free-standing ZrO2 slab (parent phase: polar orthorhombic Pca21, orientation: (011), cation layers: 8), ε_biaxial = +3%, 1 OH⁻(ads) on P+ and 1 H⁺(ads) on P− per cell of area 40 Å², polar axis ∥ [001]
functional: LDA on r²SCAN+rVV10 geometries
remark: not checked against measurements; includes the effect of the field from its faces' net charge; rough, as the bare film leaves this phase
reaction energy ΔE per +/− charge pair deposited on the surfaces of the adsorbate-free slab, with H2O as reactant (negative if downhill): -0.978 eV

free-standing HfO2 slab (parent phase: polar orthorhombic Pca21, orientation: (011), cation layers: 8), c-axis polarization, 1×2 surface periodicity, positive face gaining and negative face losing 1 O²⁻ per 74 Å²
functional: r²SCAN+rVV10
remark: not checked against measurements; rough, as the bare film leaves this phase
reaction energy per pair of charges placed on the surfaces, relative to the clean slab (negative if favourable): 1.739 eV